Calculated properties

According to a mean-field microkinetic model on r2SCAN+rVV10//rev-vdW-DF2 (worse than guessing on published processes), thermal (non-plasma) ALD of cobalt on Co(0001): Co(Me-amd)2 followed by H2O (doses: 10 Pa for 2 s then 100 Pa for 10 s, with 5 s purges, Me-amd: N,N'-dimethylacetamidinate) (remark: this model missed its lab check; the model has no sink for the precursor's carbon, so any that stays limits growth; the precursor may be bound too weakly, as this method favours another spin; saturation is unsure, as dense layers rebuild the surface; no growth of Co, with solid C favoured; that may be false, as this functional puts deposition too far uphill) has a net growth per cycle of cobalt at a deposition temperature of 200 °C of 0.00 atoms/nm².